DFT results

A surface Hf atom (bonded to 6 O, and to Cl of the adsorbate; 2.0 Å below the adsorbate-free surface's top heavy atom) beside reacted SiMe3Cl (split into C3H9Si (on O) and Cl (on Hf)) on hydroxyl-covered monoclinic HfO₂(1̄11) with OH densities of 2.3 nm⁻² (terminal) and 2.3 nm⁻² (bridging) (surface coverage 0.76 nm⁻²) was studied in PBEsol ΔSCF on r2SCAN+rVV10 geometries (remark: its lab check passed, but had no case like this; its calibration, in a metal, may not carry over; other products may be lower; less sure for a transition metal in a compound), where its hafnium 4f7/2 ionisation energy referred to the adsorbate-free surface's vacuum level after calibration against a single measured line equals 21.05 eV.